With PBE+D3(BJ), we obtain for Nb$_{3}$WS$_{4}$Te$_{4}$ (space group No. 160) (remark: doubtful: the cell and its end members may not have kept one structure) a mixing enthalpy with respect to R3m WSTe and R3m NbSTe of -0.905 meV atom⁻¹.